According to r2SCAN meta-GGA, a Pb-on-Sn substitution in SnCuPd2 [No. 123] (25% Pb-doped) has a DOS within ~0.4 eV of EF of 0.385 states/eV per atom.
At the DFT (PBEsol) level, an In-on-Sb substitution in VZr6Sb2 [No. 157] (1 in every 6 substituted) shows a DOS within ~0.4 eV of EF of 0.904 states/eV per atom.